{"compound": "ScAgPdIn", "space_group": "F-43m, cubic", "method": "DFT-PBEsol", "volume [Å³ per atom]": 17.8}
{"compound": "Ga4TeSeS2", "space_group": "Cm, monoclinic", "system": "-1% biaxial strain in the (100) plane", "method": "r2SCAN+D3(BJ)", "volume [Å³ per atom]": 24.6}
{"compound": "Al5P2As3", "space_group": "I-4m2, tetragonal", "system": "at 6 GPa", "method": "DFT-r2SCAN", "volume [Å³ per atom]": 20.6}
{"compound": "Hf2Sn", "space_group": "I4/mcm, tetragonal", "method": "DFT-PBEsol", "volume [Å³ per atom]": 21.6}